At the DFT-r2SCAN level, Hf8O15 (space group P1, triclinic) shows a formation energy per atom of -3.7 eV atom⁻¹. According to DFT-r2SCAN, the Ge3Te2O12(21-31) surface (space group P-6, hexagonal) (remark: may be polar) has a surface formation energy of 0.8 J/m^2. At the rev-vdW-DF2 level, Zn7HgSb16F64 (space group C2/m, monoclinic) shows a formation energy per atom of -2.3 eV atom⁻¹. According to r2SCAN+rVV10, the (100) surface of IrSiS (space group P21/c) has an ionisation energy of 5.7 eV. According to DFT-r2SCAN, the (10-13) surface of HfRhAs (space group P63mc) has a surface formation energy of 1.8 J/m^2. Measurements on PtCo (tetragonal, P4/mmm) find a saturation moment per atom of 1.18 μB. At the DFT-r2SCAN level, L11 PtCo (space group R-3m, rhombohedral) shows a magnetic moment of 1.1 μ_B/atom. According to DFT-r2SCAN, the (112) surface of Sc4SbO4(AsO4)3 (space group P-4m2) has a surface formation energy of 1.4 J/m^2. At the DFT-r2SCAN level, Hf3Si3As2Te (space group P4/nmm, tetragonal) shows a formation energy per atom of -0.8 eV atom⁻¹. At the DFT-r2SCAN level, PbSiC2 (space group I-42d, tetragonal) shows a mass density of 7.84 g/cm3, a signed distance to the hull of all other phases (positive above) of 759 meV atom⁻¹ and a cohesive energy (E_coh) of 5.07 eV atom⁻¹. At the DFT-r2SCAN level, HfFe2Si2 (space group I4/mmm) shows a magnetic moment of 0.0 μ_B/atom. According to B3LYP, Al17Au18AsS36 (space group P-3m1, trigonal) has a volume per atom of 21 Å³/atom. According to DFT-HSE06, YInO3 (space group P63cm) has a computed minimum direct energy gap of 3.91 eV, a mass density of 6.00 g/cm3 and a signed distance to the hull of all other phases (positive above) of 1 meV atom⁻¹. At the r2SCAN+rVV10 level, Cd30Hg4Te (space group P3, trigonal) shows a magnetic moment of 0.0 μ_B/atom. At the DFT-r2SCAN level, HfMgGd2O6 (space group P21/m, monoclinic) (remark: without LO-TO splitting) shows a maximum zone-center phonon frequency (no LO-TO splitting) of 733 1/cm. According to r2SCAN+U, TlNi15CrSi7O32 (space group R3m) (remark: the magnetic order is undecided) has a magnetic moment of 0.0 μ_B/atom. According to the study of doping limits (r2SCAN, against HSE06's band edges), InGaAl2N4 (space group I-42m) has an EF − EV at the p-type doping limit of 0.12 eV and an n-type Fermi-level pinning position below the conduction band edge of -1.04 eV.